| formula | symmetry | case | method | remark | result |
|---|---|---|---|---|---|
| interstitial O at the asymmetric 48.9° Σ51 (1 -4 0)/(-10 -2 7) grain boundary in bcc Mo | - | site at rank 49 of 121 in descending stability according to a machine-learned interatomic potential, solute atoms per area 0.81 nm⁻² | PBEsol | not checked against measurements | binding energy relative to the solute's most stable bulk Mo site, negative when bound -1.90 eV |
| Si(100)-(2×1), with one H on each dimer atom | - | tetrakis(ethylmethylamido)hafnium adsorbed, 1.18 nm² cell | transition-state theory on optB88-vdW//r2SCAN+rVV10 | not checked against measurements | Arrhenius activation energy of molecular desorption at 250 °C 0.97 eV; common logarithm of k_des in s⁻¹ for the molecularly adsorbed species leaving intact at 150 °C 8.0; common logarithm of k_des in s⁻¹ for the molecularly adsorbed species leaving intact at 250 °C 10.2; common logarithm of k_des in s⁻¹ for the molecularly adsorbed species leaving intact at 350 °C 11.7; common logarithm of k_des in s⁻¹ for the molecularly adsorbed species leaving intact at 450 °C 12.8 |
| an isolated pair of neutral Mo and Te atoms | - | lowest electronic state found, head-on collision, by centre-of-mass energy | scalar-relativistic MP2 | not checked against measurements | closest-approach distance at 1 eV 1.990 Å; closest-approach distance at 3 eV 1.903 Å; closest-approach distance at 10 eV 1.734 Å; closest-approach distance at 30 eV 1.523 Å; closest-approach distance at 100 eV 1.231 Å; closest-approach distance at 300 eV 0.962 Å |
| amorphous SiO₂ surface at a coverage of 4.1 F atoms per nm² | - | C atom (in C4H12HfO4; bonded to 3 H and O; C-O 1.45 Å) of reacted Hf(OMe)4 (split into C3H9HfO3 (on O) and CH3O (on Si)), surface concentration Γ = 0.69 nm⁻² | PBEsol ΔSCF on r2SCAN+rVV10 geometries | its lab check passed, but had no case like this; one small patch, and a learned potential made the glass; the surface is metastable, as it has a lower form; other products may be lower | carbon 1s ionisation energy referred to the adsorbate-free surface's vacuum level after calibration against a single measured line 292.07 eV |
| elementary step SiCl₂F₂* → SiClF₂* + Cl* on the Si-terminated (011) surface of IrSi (axes b < a < c) | - | - | rev-vdW-DF2 | this method missed its lab check | forward barrier E_a,fwd, referenced to the adsorbed reactant 0.70 eV; E_TS − E(gas-phase reactant) 0.32 eV |
| cleavage of the Si–O bond by aqueous NH₂O⁻ in the SiF₃-OSi(OH)₃ cluster model of SiO₂ | - | 1 M etchant, 3 more waters treated explicitly, associative channel | LC-ωPBE-D3(BJ)/SMD//B3LYP-D4 | this method missed its lab check; in ωB97M-V/SMD it lies below a neighboring minimum, so is no barrier from that side | Gibbs energy at 25 °C of the second transition state, where the silicon–oxygen bond forms, referenced to infinitely separated reactants -61.9 kJ/mol; Gibbs free energy change at 25 °C from the isolated reactants to the third transition state (transfer of hydrogen) -69.3 kJ/mol |
| amorphous InGaZnO4 (cooled at 270 K/ps) | - | Ga atom (bonded to 4 O; 3.47 Å from the defect) at interstitial H (charge +1; as a hydroxyl; nearest metals Ga at 2.6 Å, Zn at 2.7 Å, In at 2.7 Å, In at 3.0 Å and In at 3.0 Å) | LAK on r2SCAN geometries | such values missed their lab check; a learned potential made the glass; includes a lasting rearrangement of the glass | ⁷¹Ga QCC (C_Q) 9.4 MHz |
| K interstitial in a-Zn₂SiO₄ | - | E_F = E_CBM − E_g/2 | DD-PBE0 on r2SCAN geometries | not checked against measurements; a learned potential made the glass | thermodynamically stable charge state 1 e |
| wurtzite AlN | - | boron atom occupying a nitrogen lattice site, charge state -2, free-carrier scattering neglected, directionally averaged | PBEsol (partly with r2SCAN force constants) + T-matrix and Boltzmann transport | the same calculation in r2SCAN missed its lab check on dopants that give free carriers; the defect's scattering is probably a little low; the change in the bonds probably reaches beyond the atoms calculated | concentration of defects at which the phonon thermal conductivity at 300 K falls by 10% 8e+18 cm⁻³; concentration of defects at which the phonon thermal conductivity at 300 K falls by 50% 1.1e+20 cm⁻³ |
| N(CH₃)₂ adsorbate on Ru/Si-terminated RuSi(110) in the CsCl structure | - | - | rev-vdW-DF2 | - | Bader charge on the adsorbate (net) -0.61 e; ΔΦ_ads at an area of 0.97 nm² per adsorbate -0.82 eV; top harmonic vibrational frequency of the adsorbed species 3008 cm-1 |
| single Cr atom on unsupported 1H-phase WSe₂ monolayer with a W vacancy and three of the Se atoms bonded to it also missing, cut from the upper face | - | - | rev-vdW-DF2 on r2SCAN+rVV10 geometries | not checked against measurements; leaving the opening costs more | activation energy for passing through the sheet from above, starting from the landing site 0.20 eV; through-sheet diffusion barrier from below, starting at the landing site 0.00 eV |
| near-interface V_O, monoclinic HfO₂(001) on amorphous SiO₂ | - | 6.2 Å deep in the a-SiO₂ layer measured from interface 1, bonded to 2 Si | TASK | one site in one model; includes a wider rearrangement of the stack; not converged with the cell's size; the same calculation in HSE06 missed its lab check | effective U for charge state +1 -5.70 eV |
| the MnP-type NiSi(010) / 12.3 F atoms per nm² / MnP-type NiSi(010) junction | - | listed from the bottom up, close-packed rows parallel | r²SCAN | an idealized interface | Q_Bader/A of the F -11.0 e/nm² |
| monoclinic HfO2 | P21/c | C on O's site next to N on O's site, in its lowest form at each charge | r²SCAN | its two charges lie on unlike sites or axes; not checked against measurements | (+1/+2) CTL above the VBM 2.47 eV; pressure coefficient of ε(+2/+1) − E_V 0 meV/GPa; ∂(E_CBM − ε(+2/+1))/∂P 6 meV/GPa |
| antipolar o-Hf₀.₅Zr₀.₅O₂ (Pbca) with Ce substituted at 6.25% of the cation sites | - | on a (111) polar-phase template at +3% epitaxial strain, in its own energetically favored orientation, one Hf₁₅Zr₁₅Ce₂O₆₄ quasirandom configuration | r2SCAN+rVV10 | not checked against measurements | pseudocubic short-axis length 5.121 Å; intermediate pseudo-cubic cell parameter 5.146 Å; largest of the three pseudocubic cell lengths 5.320 Å |
| gas-phase activation of HCl by Ir(Me-amd)(CO) to give the oxidative addition product IrH(Me-amd)Cl(CO) | - | Me-amd: N,N'-dimethylacetamidinate | ωB97X-D3(BJ) | - | Hirshfeld charge of the iridium atom in the product 0.24 e |